First-principles data

We ran HSE06+D3 on a free-standing 2D crystal of trigonal SrH$_2$S$_2$ (#164) (1L nanosheet) and found that its ionization energy is 6.0 eV.

When Mn-site Fe (8-fold site) in tetragonal Ti$_2$WMn$_3$ (#123) (doped with 8.33% iron) is calculated with DFT-PBEsol (remark: doubtful), the net spin moment of the cell is 0.835 μB and the largest spin moment on one atom is 0.267 μB.